DFT results

We ran MACE-MPA-0 (machine-learned potential) on YLuAl2O6 (P-3m1) ((10-10) in-plane biaxial strain of +2%, no out-of-plane cell relaxation) and found that its energy relative to the unstrained cell is 11.19 meV/atom and its mean in-plane stress, positive in tension is 7.317 GPa.
When ordered Ga$_{0.6}$Al$_{0.4}$Sb (R3m, #160) (under uniaxial strain of +3% in the [11$\bar{2}$0] direction) is calculated with MACE-MPA-0 (machine-learned potential), the energy relative to the unstrained cell is 5.518 meV/atom and the uniaxial stress, positive in tension is 1.949 GPa.
We ran rSCAN on Ge2As2Te5 (P-3m1) (-1.6% biaxial strain in the (0001) plane) (remark: doubtful: the gap is so narrow that the bands may be inverted) and found that its electron effective mass is 0.15 m_e.
We ran SevenNet-l3i5+D3(BJ) (machine-learned potential) on HgCd3S2Se2 (P3m1) (+2% biaxial strain in the (0001) plane) (remark: without LO-TO splitting) and found that its highest zone-center phonon is 266 cm-1.